First-principles data

Task: estimate the PBEsol+D3(BJ) result for Al2AsSb [R3m].
Answer: calculated bandgap 0.59 eV

Q: What does DFT (PBEsol) give for LiCuS [#216] (under 4 GPa pressure)?
A: The lowest q = 0 optical phonon frequency ν_opt (minus sign if imaginary) is 193.1 cm⁻¹.